Q: What does r²SCAN give for CaMo2O5 (P21/m) (+1.5% biaxial strain in the (100) plane) (remark: without LO-TO splitting)?
A: The highest optical phonon frequency at Γ is 845 cm-1.

Q: What does r²SCAN give for CdMg3O4 (Imm2)?
A: The electron band mass is 0.32 m₀.

Measurements on unstrained BiO4V (phase not stated) find a refractive index of 2.45 (at 670 nm, mean index).
Q: What does r²SCAN give for tetragonal scheelite BiO4V (I41/a) (+1% biaxial strain in the (001) plane)?
A: The wavenumber of the lowest-lying optical phonon at the Brillouin zone centre (negative if imaginary) is 45.63 cm-1, the average high-frequency dielectric constant is 6.457, the n_∞ (orientational average) is 2.541 and the birefringence Δn (n_e − n_o) is -0.192.

Q: What does rVV10 give for CGe7 (Cm) (on the lattice of Si7C)?
A: The electronic DOS in a window of about ±0.2 eV centered on the Fermi energy is 0.111 states/eV per atom.